DFT results

r2SCAN+rVV10 run on monoclinic As2Se3, substitutional Ag on the As site (Ag_As), 4e Wyckoff site, 3 Se neighbours, mean distance 2.42 Å finished: Bader charge of the Ag atom (defect charge +2) = 0.39 e, Bader charge of the Ag atom (defect charge 0) = 0.38 e, Bader charge of the Ag atom (defect charge -1) = 0.39 e, Bader charge of the Ag atom (defect charge -2) = 0.32 e
r2SCAN run on InAlP2 in P-4m2, Ag on Al's site (remark: this charge state isn't settled) finished: Bader charge of the Ag atom (defect charge +1) = 0.23 e, Bader charge of the Ag atom (defect charge 0) = 0.21 e